First-principles data

- MnCoS$_3$ (No. 11), (010)-oriented surface, film 11.4 angstroms in thickness: PBEsol (remark: doubtful) average DOS within approximately ±0.2 eV of the Fermi level 0.617 states/eV per atom, spin polarisation of the electronic states near the Fermi level -17.09 %, largest local spin magnetic moment μ$_{spin}$ 2.340 Bohr magnetons